First-principles data

HfZrSe4 (Cmmm), on the lattice of HfTiSe4; WC; N(E) within ~0.2 eV of E$_F$ 0.106 states/eV per atom
monoclinic RuCo$_5$ (P2/m), ε = +1% along [010], all other strain components zero; revPBE; N(E) within ~0.2 eV of E$_F$ 1.348 states/eV per atom; electron spin polarization in an energy window around E$_F$ -47.58 %; highest spin moment of any atom 1.841 μB
Au4SnSb (R3); LAK; N(E) within ~0.2 eV of E$_F$ 0.370 states/eV per atom
orthorhombic PtSn$_4$ (Ccce); DFT (r2SCAN); N(E) within ~0.2 eV of E$_F$ 0.284 states/eV per atom